## amorphous InGaZnO4 quenched at 3 K/ps, O atom (neighbours Ga at 1.80 Å (which has 3 O), Ga at 1.83 Å (4 O), Zn at 2.00 Å (4 O); 2.49 Å from the defect) at an O vacancy (charge +1; the missing O was bonded to 3 Ga; nearest metals Ga at 1.8 Å, Ga at 2.0 Å, Ga at 2.4 Å, Ga at 2.8 Å and Zn at 3.4 Å)
LAK on r2SCAN geometries results
remark: not checked against measurements; a learned potential made the glass; this form is never the stable one in HSE06
¹⁷O a_iso: -39.3 MHz
principal ¹⁷O hyperfine coupling constant of smallest magnitude: -26.0 MHz
intermediate-magnitude principal value of the ¹⁷O hyperfine tensor: -26.6 MHz
largest-magnitude ¹⁷O A-tensor principal component: -65.3 MHz

## amorphous gallium-zinc oxide (1:1 Ga:Zn), Zn atom (bonded to 3 O; 3.97 Å from the defect) at an O vacancy (charge +2; the missing O was bonded to 1 Ga and 3 Zn; nearest metals Ga at 2.5 Å, Zn at 2.6 Å, Zn at 2.7 Å, Zn at 2.8 Å and Ga at 3.6 Å)
r²SCAN results
remark: such values missed their lab check; a learned potential made the glass; includes a lasting rearrangement of the glass
⁶⁷Zn quadrupole coupling constant (C_Q): 53.8 MHz
electric field gradient asymmetry parameter: 0.38

## the gas-phase ion-pair formation e⁻ + Zr(NH2)2 → Zr(NH2)⁺ + NH2⁻ + e⁻
r2SCAN-D4//ωB97X-D3(BJ) results
remark: not checked against measurements; a ground state's spin is unsure
reaction threshold energy from thermochemistry at 0 K: 9.62 eV

## O vacancy with 2 H added, near the interface between amorphous SiO2 and the amorphous InGaZnO4 beneath it (model 2), 0.5 Å into the amorphous InGaZnO4 from interface 2
HSE06 results
remark: one site in one model
net spin moment of the cell at charge +2: 0.00 μB

## In3AlAs4 (P-43m, No. 215), P atom occupying an Al lattice site (PAl), an ordered alloy
r2SCAN+rVV10 results
unpaired electron count at charge +2: 0.0
unpaired electron count at charge +1: 1
unpaired electron count at charge 0: 0.0
local magnetic moment on the P atom in charge state +1, within its PAW sphere: 0.10 μB

## gaseous TaEtCl⁺, triplet, rearranged, cation of: chloro(ethyl)tantalum
PBE0-D3(BJ)//ωB97X-D3(BJ) results
remark: the singlet is spin-contaminated, so the true gap is probably about twice this
triplet-to-singlet electronic energy change: 0.17 eV

## a-SiO2 with a surface OH coverage of 4.1 per nm², reaction O-H* + HfCp2Cl2 → O-Hf(C5H5)2Cl* + HCl (HfCp2Cl2 = dichlorobis(cyclopentadienyl)hafnium), 1.45 nm² cell, gas at 10 Pa
transition-state theory on ωB97M-V//r2SCAN+rVV10 results
remark: r2SCAN+rVV10 missed its lab check on sticking probabilities; a lower path may exist; one patch of a glass that a learned potential made; the adsorbed and transition states count from slightly different forms of the surface; the slab has a lower form
Arrhenius activation energy Ea with the adsorbed state as initial state, T = 250 °C: 0.88 eV
log k (base 10, k in s⁻¹) for the surface reaction from the adsorbed state at 250 °C: 2.8

## adsorbed ruthenium cluster of 3 atoms on clean TiN(100), lowest form found, unreacted with the surface
PBEsol results
remark: the same calculation in r2SCAN+rVV10 missed its lab check
−E_form per atom of the adsorbed cluster, relative to isolated adatoms (positive = stable): 0.85 eV
binding energy of one atom to the rest of the adsorbed cluster, relative to an isolated adatom (positive if bound): 1.44 eV
energy per atom above the bulk-metal reference: 2.36 eV
Eb = (E_slab + n E_atom − E_cluster/slab)/n: 5.41 eV

## organosilicate glass (SiCOH) with CH3/Si = 1 (Si22C22O33H66 model), one HCl molecule, at one cell's bottleneck, centred 1.96 Å from the nearest atom of the undisturbed glass, closest contact H to O 1.68 Å
r2SCAN+rVV10 results
remark: the glass is a bond-switching model; one of the path's saddles is unconfirmed, so the barrier may be too low; a lower path may be missing
diffusion jump length λ: 1.8 Å
largest net host-atom displacement for the hop across the barrier: 2.4 Å
diffusion barrier of that individual hop from its less stable site, with coarser settings: 0.05 eV
hopping barrier for that one jump from its deeper minimum, using coarser settings: 0.16 eV

## adsorbed CC(O)O on Rh(211)
optB88-vdW//rev-vdW-DF2 results
remark: the same calculation in rev-vdW-DF2 missed its lab check
energy of formation from CH4(g), H2O(g) and H2(g): 2.56 eV

## RuAl(110) with 6.0 chlorine atoms per square nanometre on the terrace, etch step *AlCl2 + *Cl → AlCl3(g) (the Al is an adatom, and takes Cl from the terrace), 1.00 nm² cell
r2SCAN+rVV10 results
remark: its electronic state is in doubt; r2SCAN+rVV10's magnetism here may be an artefact
net Bader charge on the reacting Al atom at the saddle point: 2.26 e
net Bader charge on the reacting Cl atom at the saddle point: -0.80 e

## gaseous Ti(NH2)3(NMe2), name: triamido(dimethylamido)titanium
ωB97M-V without VV10//ωB97X-D3(BJ) results
remark: not checked against measurements
mean electronic polarisability at zero frequency: 15.7 Å³

## amorphous HfO2 with 6.7 OH per nm², reaction OH* + Si(nBu)(OH)3 → C4H11O3Si* + H2O (Si(nBu)(OH)3 = butyltrihydroxysilane), 1.19 nm² cell, gas at 10 Pa
transition-state theory on HSE06-D3(BJ)//r2SCAN+rVV10 results
remark: r2SCAN+rVV10 missed its lab check on sticking probabilities; a lower path may exist; one patch of a glass that a learned potential made; with estimated vibrations
Arrhenius activation energy Ea with the adsorbed state as initial state, T = 250 °C: 0.39 eV
log k (base 10, k in s⁻¹) for the surface reaction from the adsorbed state at 250 °C: 9.0
log kb (base 10, backward reaction, s⁻¹) at 250 °C: 7.5
log10 of the reaction probability per impingement at T = 250 °C: 0.0

## bare Pt(111), reaction Ru(chd)(CO)3 → C9H7O3Ru* + H* (by C-H scission; Ru(chd)(CO)3 = tricarbonyl(1,3-cyclohexadiene)ruthenium), 1.07 nm² cell
r2SCAN+rVV10 results
remark: its electronic state is in doubt
C–H separation at the saddle point for the bond that breaks: 1.65 Å
lower limit on the imaginary-mode wavenumber at the TS: 766 cm-1

## adsorbed SiH3Cl on the Ru/Si-terminated (110) surface of CsCl-type RuSi
RPBE//rev-vdW-DF2 results
remark: the same calculation in rev-vdW-DF2 missed its lab check; some starts fell apart, so it may be short-lived
adsorption energy E_ads (negative = bound): -0.93 eV
energy of formation from SiH4(g), HCl(g) and H2(g): -1.61 eV

## In-Ga-Zn oxide (amorphous, 4:1:1 metal atomic ratio), Ga atom (bonded to 5 O at 1.90 to 2.07 Å), defect-free, quenched sample 4
r2SCAN with semicore states results
remark: such values missed their lab check; a learned potential made the glass
C_Q (e²qQ/h) of ⁷¹Ga: -12.4 MHz

## bare W(110), Cl atom (bonded to Mo, and to 3 W of the surface; one of 2 alike) of intact adsorbed MoCl5, coverage 0.88 per nm²
PBEsol ΔSCF on r2SCAN+rVV10 geometries results
remark: its lab check passed, but had no case like this; may be in another magnetic state; at best metastable, as a reacted form is lower
Cl 2p3/2 binding energy (referenced to the Fermi level, calibrated to one measured line): 199.61 eV

## amorphous indium-zinc oxide (1:3 In:Zn), O atom (bonded to 1 In and 3 Zn; 3.74 Å from the defect) at interstitial H (charge -1; as H on metal; nearest metals Zn at 1.6 Å, Zn at 1.7 Å, Zn at 2.6 Å, Zn at 2.6 Å and Zn at 2.8 Å)
HSE06 on r2SCAN geometries results
remark: such values missed their lab check; a learned potential made the glass; usually not the lowest form at this charge; includes a lasting rearrangement of the glass
¹⁷O quadrupolar coupling constant C_Q: -4.28 MHz

## boron-doped wurtzite GaN (16.7% of cation sites), (0001) film at -2% biaxial strain, one quasi-random Ga40B8N48 cell, single domain
PBEsol results
remark: not checked against measurements
C11: 428 GPa
C12: 169 GPa
C13: 106 GPa
C33: 420 GPa
C44: 101 GPa

## *SiH2Cl → *SiH2 + *Cl on NiSi2(111) (Si-terminated)
harmonic transition-state theory on RPBE//rev-vdW-DF2 results
log10 of the forward rate coefficient in s⁻¹ at 200 °C: 3.9
log10 of the forward rate coefficient in s⁻¹ at 300 °C: 5.3
log10 of the forward rate coefficient in s⁻¹ at 400 °C: 6.3
log10 of the reverse rate constant in s⁻¹ at 300 °C, per site at unit coverages: 5.3

## zinc-blende BP (F-43m), F on P's site, neutral, F relaxed off the site, 1e20 defects/cm³
PBEsol (partly with r2SCAN force constants) + T-matrix and Boltzmann transport results
remark: the same calculation in r2SCAN missed its lab check; from a small supercell, whose images affect the defect strongly
average phonon-defect scattering rate at 1.5 THz due to the mass difference only: 0.0056 ns⁻¹
average phonon-defect scattering rate at 2 THz due to the mass difference only: 0.018 ns⁻¹
average phonon-defect scattering rate at 3 THz due to the mass difference only: 0.093 ns⁻¹
average phonon-defect scattering rate at 4 THz due to the mass difference only: 0.31 ns⁻¹
average phonon-defect scattering rate at 6 THz due to the mass difference only: 2.2 ns⁻¹
average phonon-defect scattering rate at 8 THz due to the mass difference only: 10 ns⁻¹

## decomposition of surface-bound SiHF2 to surface-bound SiF2 and hydrogen adatom on Ir(211)
rev-vdW-DF2 results
remark: the saddle is mainly another motion than the bond's breaking
breaking Si-H bond distance at the TS: 1.50 Å
magnitude of the TS imaginary frequency with the slab atoms held fixed: 36 cm-1
q_ads(TS), net Bader charge: 0.38 e
E_ZPE(TS) − E_ZPE(IS): -0.01 eV

## an O dangling bond (backed by two Hf) near the interface of amorphous HfO2 on monolayer WSe2, 1.6 Å into the amorphous HfO2 from interface 1
HISS results
remark: one site in one model; shallow levels aren't counted
energetically favoured defect charge q throughout the energy gap of single-layer WSe2: -1 e

## monoclinic ZrO2 (P21/c), interstitial Zr, charge +3, spin 1/2, about C1 symmetry, nucleus: Zr with 7 O at 2.01 to 2.26 Å, 2.96 Å from the atom with the most spin
HSE06 results
remark: hardly checked against measurements for such a metal; much of the isotropic part may be the PAW potential's error; the isotropic part is numerically unsure by about 3 MHz; the orbital term is left out, and may be large; the isotropic part lacks core polarization
⁹¹Zr principal hyperfine coupling constant of smallest magnitude: 2.50 MHz
⁹¹Zr principal hyperfine coupling constant of intermediate magnitude: 5.48 MHz
⁹¹Zr hyperfine interaction tensor eigenvalue of greatest magnitude: 6.56 MHz

## La + F⁺ dissociation channel of gas-phase LaF⁺
ωB97M-V//ωB97X-D3(BJ) results
remark: not checked against measurements; includes a large, rough spin-orbit shift; an atom's spin-orbit lowering may be too small
ΔE of dissociation at 0 K: 18.58 eV

## single N-for-O substitution in an amorphous oxide with cation composition In:Ga:Zn = 1:4:1, at an O site originally bonded to Ga at 1.80 Å, Ga at 1.81 Å, Ga at 2.03 Å, Fermi level at the conduction band minimum, against ½N2 and ½O2
HSE06 results
remark: a learned potential made the glass; not checked against measurements, and a related check on crystals missed; a single hole may be bound too weakly; one site in one model
charged-state formation energy (q = 0): 4.71 eV

## ferroelectric Pca21-phase ZrO2 with uncompensated V_O (6.25% of O sites), stress-free, Zr32O60 cell
HSE06 results
remark: not checked against measurements
unit-cell parameter a: 5.260 Å
b-axis lattice constant: 5.061 Å
cell length c: 5.049 Å

## HNEt2 adsorbed on fluorinated α-Al2O3(0001), with 15.3 bridging F per nm², coverage 0.73 per nm², intact
r2SCAN+rVV10 results
shortest nonbonded distance from H of the adsorbed species to F of the substrate surface: 2.50 Å

## gaseous CoOBr2, name: dibromooxocobalt
r2SCAN-D4//ωB97X-D3(BJ) results
remark: not checked against measurements; the double hybrid and the other functionals disagree; an electronic state is unsure; not a one-electron transition, so may not be a spectrum's first strong band
anion vertical electron detachment energy (VEDE): 4.33 eV

## gas-phase reaction ZrCpBr3 → ZrCpBr2 + Br
ωB97M(2)//PBE0-D3(BJ) results
remark: not checked against measurements
BDE at 298 K: 392.7 kJ/mol

## vacancy-compensated Ca-doped Pca2₁ HfO2, Ca on 6.25% of cation sites and vacancies on 3.12% of O sites, stress-free, one quasi-random Hf30Ca2O62 cell, uniform polarization reversal through the tetragonal structure
r²SCAN results
remark: the same calculation in r2SCAN+rVV10 missed its lab check; the tetragonal structure is distorted; real films switch at far lower fields
homogeneous-switching coercive field from the path's steepest slope, forward: 15.2 MV/cm
intrinsic coercive field for backward switching, from the steepest slope of the energy path: 9.4 MV/cm

## the reaction HCO* → CO* + H* on Mo/N-terminated β-Mo2N(001)
rev-vdW-DF2 results
remark: not checked against measurements
reaction energy at infinite separation of the adsorbed species: -0.16 eV